At the G0W0@ωB97X-D3(BJ)//ωB97X-D3(BJ) level, gaseous Mg(EtCp)F (name: (ethylcyclopentadienyl)fluoromagnesium) (remark: not checked against measurements) shows a binding energy of occupied level 8 (counted from the highest, with levels of like energy grouped) of 14.1 eV, a binding energy of occupied level 9 (counted from the highest, with levels of like energy grouped) of 14.9 eV, a binding energy of occupied level 10 (counted from the highest, with levels of like energy grouped) of 15.7 eV, a binding energy of occupied level 11 (counted from the highest, with levels of like energy grouped) of 17.0 eV, a binding energy of occupied level 12 (counted from the highest, with levels of like energy grouped) of 17.9 eV and a binding energy of occupied level 13 (counted from the highest, with levels of like energy grouped) of 18.3 eV.